Simulation summary

| Compound | Symmetry | Method | Result |
|---|---|---|---|
| K2AgCrF6 | Fm-3m | r2SCAN+U | computed direct band gap 3.57 eV |
| Sr2AlH4(BH4)2Cl | C2221 | DFT-r2SCAN | density 1.78 g cm⁻³; cohesive energy (E_coh) 3.25 eV per atom |
| BaPO3 | P21/c | DFT-PBE | density 3.93 g cm⁻³; energy above the convex hull of competing phases 60 meV/atom; cohesive energy (E_coh) 5.60 eV per atom |
| KCsO2 | No. 44 | DFT-HSE06 | computed VBM–CBM gap 3.32 eV |